Computed values

Q: What does MS2 give for TaNbAsP [Cm, No. 8] (remark: doubtful: it includes the strain energy of another functional's geometry)?
A: The formation enthalpy is -0.82 eV/atom.

Task: estimate the optB88-vdW result for Ba2ZrTiO6 [P4/mmm] (+3% uniaxial strain along [110]).
Answer: harmonic average of the effective mass of holes over crystal directions 1.293 m₀

Q: What does DFT-PBE give for Ni3FeGaGe3 [Pmc21, No. 26]?
A: The length of lattice vector a is 3.832 Å, the unit cell dimension b is 11.61 Å and the unit-cell edge length c is 4.923 Å.

Task: estimate the GW (G₀W₀@LDA) result for Al2SbAs [P-4m2, No. 115].
Answer: calculated smallest direct gap 1.048 eV

Task: estimate the LDA+U result for cubic perovskite RbZnF3.
Answer: static relative permittivity 7.1

Q: What does DFT-PBE give for SnSrTi2O6 [Amm2]?
A: The atomic volume is 12.8 Å3/atom.

Task: estimate the DFT-r2SCAN result for MgGe2ZrO5 [P3m1, No. 156] (+1.5% equibiaxial strain in (0001), other strain components zero) (remark: doubtful).
Answer: conduction-band effective mass 0.77 m₀

Q: What does DFT-r2SCAN give for BaSrTi2O6 [P4/mmm, No. 123] ((110)-plane biaxial strain: -1%)?
A: The length of lattice vector a is 3.948 Å, the unit-cell edge length c is 7.830 Å, the ρ is 5.669 g/cm³, the nearest-neighbor distance averaged over all atoms is 2.116 Å, the shortest center-to-vertex distance in the O coordination polyhedron is 1.923 Å and the d_max from O to its first coordination shell is 1.992 Å.